DFT results

PrCr2Si2C (P4/mmm) was studied in r²SCAN, where its root-mean-square displacement of Pr along one axis at 0 K equals 0.032 Å, its root-mean-square displacement of Cr along one axis at 0 K equals 0.039 Å, its root-mean-square displacement of Si along one axis at 0 K equals 0.047 Å and its root-mean-square displacement of C along one axis at 0 K equals 0.055 Å. La2OTe2 (Ibam) was studied in r2SCAN with spin–orbit coupling (remark: The undoped crystal's own electrons and holes change the coefficient by 10 μV/K or more up to 10¹⁸ per cm³ at 600 K and up to 10¹⁹ at 900 K, and the second set's often at heavier doping and lower temperature too. Those values, of which some even have their sign reversed, hang on the gap, and on giving electrons and holes the same relaxation time. r2SCAN usually makes a gap too narrow. HSE06 gives these bands a gap of 0.59 eV), where its intrinsic carrier concentration n_i at T = 300 K equals 4.9e+15 per cm³, its intrinsic carrier concentration n_i at T = 600 K equals 5.9e+17 per cm³ and its intrinsic carrier concentration n_i at T = 900 K equals 4.1e+18 per cm³.